First-principles data

crystal  system  method  remark  Arrhenius activation energy of the reaction from the adsorbed state (250 °C) [eV]  log10 of the rate constant of the reaction from the adsorbed state in s⁻¹ (250 °C)  log10 of the reverse rate constant in s⁻¹ (250 °C)  log10 of the reaction probability per collision (250 °C)
a-SiO2 with an OH site density of 4.1 sites/nm²  reaction O-H* + HfCl4 → O-HfCl3* + HCl at a full inhibitor layer of 1,3-diisopropylimidazol-2-ylidene (bound by IiPr + H* → C9H17N2*; 0.7 per nm²), 1.45 nm² cell, gas at 10 Pa  transition-state theory on ωB97M-V//r2SCAN+rVV10  not checked against measurements; one patch of a glass that a learned potential made; the slab has a lower form; with estimated vibrations  1.24  1.2  4.4  0.0